When V6FePt (Amm2) is calculated with DFT (r2SCAN), the mean Fe spin magnetic moment including the spin polarization it induces is 2.28 Bohr magnetons.
We ran hybrid DFT (HSE06) on FeS₆F₂ (P1̄) and found that its calculated bandgap is 2.43 eV.
When ordered In₀.₈₇₅Al₀.₁₂₅P (F4̄3m) is calculated with r²SCAN+rVV10, the B0 is 73 GPa.
When ZrPd8Zn2 (C2/m) is calculated with DFT (r2SCAN), the magnitude of the Zn quadrupole coupling constant is 5.61 MHz and the highest-frequency Zn NQR line is 1.67 MHz.